Computed values

With r2SCAN+D4, we obtain for Cu1 Te2 (P-3m1, trigonal) a magnetic moment of 0.00 μB per atom.

With HSE06, we obtain for In3TeS2Cl3 (Cmc21) a calculated least direct gap of 2.87 eV.

Calculations on Gd1 Mo1 O6 Ti1 (P21/c, monoclinic) with r2SCAN+U (remark: the magnetic order is undecided) yield a largest atomic moment of 6.87 μB, a magnetisation of 0.66 T and a lead of parallel spins over the best other order of -1 meV per magnetic atom.

With r2SCAN+rVV10, we obtain for As3 Ga1 Mg1 Si1 (C2221, orthorhombic) a volume of 23.0 Å³ per atom.

With r2SCAN, we obtain for Ge1 In1 Ni3 Si1 (P-6m2, hexagonal) a magnetic moment of 0.00 μB per atom.

With r2SCAN+rVV10, we obtain for Y3GeSe2 (Immm) a magnetic moment of 0.00 μB per atom.

With r2SCAN, we obtain for Cu3 Ga1 I2 Te2 (P-4m2, tetragonal) a density of 5.83 g/cm³, an energy above competing phases of 30 meV/atom and a cohesive energy of 2.96 eV/atom.

Calculations on SrPb(BO3)2 (R-3) with r2SCAN yield a density of 5.41 g/cm³, an energy above competing phases of -12 meV/atom and a cohesive energy of 5.71 eV/atom.